Computed values

[Ti(NH2O)(OH)(H2O)4]2+ in water, distorted pentagonal bipyramidal, singlet, ligand bound by 1 O on N and 1 amine N; ligand, in any protonation state: hydroxylamine
functional: ωB97M-V/SMD//B3LYP-D4 with no outer waters
Wiberg bond order from Ti to the ligand's O on N: 0.84
Ti-N(amine) bond order (Wiberg): 0.53
bond order between titanium and coordinated OH⁻ from Wiberg analysis: 1.16
min. Ti–O(aqua) Wiberg bond order (WBO): 0.32
largest Ti–water Wiberg bond order: 0.38